{"compound": "monoclinic ZrO₂", "system": "Y–Al complex (YZr–AlZr), charge -1, spin 1/2, about C1 symmetry, nucleus: Zr with 7 O at 2.08 to 2.22 Å, 3.2 Å from the atom with the most spin", "method": "r²SCAN on HSE06 geometries", "remark": "this charge is never the stable one; the isotropic part is numerically unsure by about 3 MHz; the isotropic part lacks core polarization; in a test radical the isotropic part was over 25% off the all-electron value", "isotropic ⁹¹Zr hyperfine coupling a [MHz]": 5.02}